DFT results

| compound | case | method | remark | activation energy of the reaction from the adsorbed state, from the local Arrhenius slope at 250 °C [eV] | log10(k/s⁻¹) from the adsorbed state at 250 °C | log10 of the backward rate constant (s⁻¹) at 250 °C | base-10 logarithm of the reactive sticking coefficient, 250 °C |
|---|---|---|---|---|---|---|---|
| methylated amorphous SiO2 (a model of SiOCH), with 2.8 Si-CH3 and 1.4 OH per nm² | reaction OH* + HCOOH → O2CH* + H2O, 1.45 nm² cell, gas at 10 Pa | transition-state theory on optB88-vdW//r2SCAN+rVV10 | r2SCAN+rVV10 missed its lab check on sticking probabilities; one patch of a glass that a learned potential made; the saddle covers only part of the step; the slab may have a lower form | 0.95 | 2.2 | 6.3 | -7.2 |